r2SCAN predicts that Fe5Co6Ge [Immm] has a maximum on-site magnetic moment of 3.14 μ_B, a magnetization of 2.14 T, a spin polarization ratio at the Fermi energy (absolute value) of 4 % and an E(lowest non-FM order) − E(FM) of 161 meV per magnetic atom. HSEsol gives orthorhombic O4Ti2V [Imma] a maximum on-site magnetic moment of 2.06 μ_B and a magnetization of 0.00 T. r2SCAN gives cubic AlBa3O [Pm-3m] a maximum on-site magnetic moment of 0.33 μ_B, a magnetization of 0.05 T, a spin polarization ratio at the Fermi energy (absolute value) of 42 % and an E(lowest non-FM order) − E(FM) of 18 meV per magnetic atom. r2SCAN+U+rVV10 gives alpha-copper(II) orthovanadate a maximum on-site magnetic moment of 0.72 μ_B, a magnetization of 0.00 T and an E(lowest non-FM order) − E(FM) of -5 meV per magnetic atom. r2SCAN+U gives rhombohedral B2FeInO6 [R-3] a maximum on-site magnetic moment of 4.08 μ_B, a magnetization of 0.00 T and an E(lowest non-FM order) − E(FM) of -7 meV per magnetic atom. r2SCAN gives CdMn7O12 [Im-3] a maximum on-site magnetic moment of 3.36 μ_B and a spin polarization ratio at the Fermi energy (absolute value) of 100 %. r2SCAN+U predicts that triclinic LiMo8O44P8 [P-1] (remark: the magnetic order is undecided) has a maximum on-site magnetic moment of 0.26 μ_B, a magnetization of 0.01 T and an E(lowest non-FM order) − E(FM) of 0.0 meV per magnetic atom. r2SCAN gives tetragonal Co2Ga3Mn [P4/mmm] a maximum on-site magnetic moment of 3.35 μ_B, a magnetization of 0.00 T, a spin polarization ratio at the Fermi energy (absolute value) of 0.00 % and an E(lowest non-FM order) − E(FM) of -10 meV per magnetic atom.